First-principles data

According to r2SCAN+rVV10, Ba₇Ga₄Sb₉ [No. 59] has a ΔEf of -1.0 eV atom⁻¹.

According to r2SCAN+rVV10 shifted to the HSE06 gap, CdS (cadmium sulfide) [No. 223] has a direct optical absorption coefficient α at λ = 589 nm of 0.00 per μm and an ideal solar cell efficiency for a 0.5 μm thick absorber with direct absorption only of 15.2 %.

According to r2SCAN+rVV10, CoVS₃ [No. 11] has a B0 of 81 GPa.

At the DFT (r2SCAN) level, Ag2BeGeO4 [I-4] shows an O 2p PDOS per atom integrated over occupied states of 5.0 and a DOS-weighted average of E − E_VBM over occupied O 2p states of -3.44 eV.

At the r2SCAN+rVV10 shifted to the HSE06 gap level, Sr3Th2ZrP6 [C2/m] shows a zero-frequency electronic refractive index of 3.54, an electronic contribution to the dielectric constant of 12.5, a refractive index at 589 nm of 3.71, a zero-frequency electronic birefringence Δn(0) of 0.336, a birefringence value (Δn) at λ = 589 nm of 0.880 and a lowest photon energy with direct absorption coefficient α_dir ≥ 1 μm⁻¹ of 1.01 eV.

At the r2SCAN shifted to the HSE06 gap level, K2Mg(SeO4)2·6H2O [P21/c] shows an index of refraction for 589 nm light polarized perpendicular to the bc-plane of 1.54, a nb(589 nm) of 1.54 and a refractive index n in the crystallographic c direction at λ = 589 nm of 1.55.

According to r2SCAN+rVV10 shifted to the HSE06 gap, Cs₃AlAs₂ [No. 14] has a calculated absorption edge offset above Eg of 0.34 eV, a lowest photon energy with direct absorption coefficient α_dir ≥ 10 μm⁻¹ of 2.51 eV, a direct optical absorption coefficient α at λ = 589 nm of 2.1 per μm and an ideal solar cell efficiency for a 0.5 μm thick absorber with direct absorption only of 21.2 %.

At the r2SCAN+rVV10 shifted to the HSE06 gap level, C₁₅H₉Br₃N₂O₂ [No. 1] shows a lowest photon energy with direct absorption coefficient α_dir ≥ 1 μm⁻¹ of 4.10 eV, a calculated absorption edge offset above Eg of 0.09 eV, a lowest photon energy with direct absorption coefficient α_dir ≥ 10 μm⁻¹ of 4.34 eV, a direct optical absorption coefficient α at λ = 589 nm of 0.00 per μm and an ideal solar cell efficiency for a 0.5 μm thick absorber with direct absorption only of 0.0 %.

At the DFT (r2SCAN) level, ScCoPdIn [No. 216] (remark: metallic, and in good metals electrons carry most of the heat) shows a K/μ of 1.99, a compressional wave velocity of 4.99 km s⁻¹, a speed of sound (transverse waves) of 2.74 km s⁻¹, an average sound speed v_avg of 3.05 km s⁻¹, a Debye temperature θD of 357 K and a κ_min of 0.90 W/m-K.

According to DFT (r2SCAN), VCr₅Si₂ [No. 115] has a volume per atom of 12 Å³ per atom.

According to r2SCAN + spin-orbit coupling, RbYbCl₃ [No. 194] has a VB spin splitting of 0.00 meV, a valence-band linear Rashba/Dresselhaus spin-splitting coefficient of 0.00 eV Å, a conduction band spin-splitting energy of 0.00 meV and a spin-splitting coefficient α for conduction electrons of 0.00 eV Å.

According to DFT (r2SCAN), Zr4Co2Ga5 [P2/m] has a Ga 4p PDOS per atom integrated over occupied states of 2.2 and a band center ε_4p − EF of occupied Ga states of -2.89 eV.

At the r2SCAN+rVV10 level, KGdMnTe₃ [No. 63] shows a CBM effective mass of 4.00 m0.

According to DFT (r2SCAN), PdGe₁₃Si₁₇P [No. 1] has a principal EFG component Vzz at the P site of -6.69 ×10²¹ V/m² and an EFG asymmetry parameter η at the P site of 0.07.

At the DFT (r2SCAN) level, HfTiN [P3m1] shows a volume per atom of 14 Å³ per atom.

According to r2SCAN+rVV10, Cu(SCN)2 [P-1] has a C11 of 25.5 GPa, a C12 of 17.0 GPa, a C13 of 10.6 GPa, a C22 of 138 GPa, a C23 of 9.4 GPa and a C33 of 23.7 GPa.

According to DFT (r2SCAN), Zn₃GaCr₈S₁₆ [No. 160] has an average Bader volume per Zn atom of 13.4 Å³, an average Bader volume per Ga atom of 13.5 Å³, an average Bader volume per Cr atom of 9.6 Å³ and an average Bader volume per S atom of 23.1 Å³.

At the DFT (r2SCAN) level, Mg4Ag2In3 [P-1] shows a C45 of -0.4 GPa, a C46 of -0.3 GPa and a C56 of -1.9 GPa.

According to DFT (r2SCAN), CaCu2Si2 [I4/mmm] has a magnitude of CQ(Cu) of 1.69 MHz, a highest Cu NQR frequency of 0.846 MHz, a principal EFG component Vzz at the Si site of 0.87 ×10²¹ V/m² and an EFG asymmetry parameter η at the Si site of 0.00.

According to DFT (r2SCAN), Fe2Ni5Pt2 [C2/m] has an average Bader volume per Fe atom of 10.5 Å³, an average Bader volume per Ni atom of 11.1 Å³ and an average Bader volume per Pt atom of 16.3 Å³.

According to r2SCAN+rVV10, C₃₀H₁₂F₆N₂O₂S₄ [No. 2] has a principal EFG component Vzz at the O site of -17.6 ×10²¹ V/m², an EFG asymmetry parameter η at the O site of 0.16, a magnitude of CQ(O) of 10.9 MHz, a highest O NQR frequency of 3.26 MHz, a principal EFG component Vzz at the N site of -8.60 ×10²¹ V/m² and an EFG asymmetry parameter η at the N site of 0.11.

According to DFT (r2SCAN), TiCrCo [No. 74] has a worst-axis ρ0λ of 12.6 ×10⁻¹⁶ Ω m².

According to r2SCAN+rVV10, CsRb₂SbCl₆ [No. 146] has an average Bader volume per Cs atom of 38.0 Å³, an average Bader volume per Rb atom of 28.8 Å³, an average Bader volume per Sb atom of 19.1 Å³ and an average Bader volume per Cl atom of 36.7 Å³.

According to DFT (r2SCAN), HfGe2 [P6222] has a bare conduction-electron plasma energy Ep of 5.27 eV, a minimum unscreened plasma energy over polarizations of 5.02 eV, a lowest bulk plasmon energy of 18.56 eV, a total solar absorptance of an opaque surface of 38 %, a luminous transmittance of a 10 nm thick film of 15 % and a width of the photon-energy range with hyperbolic dispersion of 0.00 eV.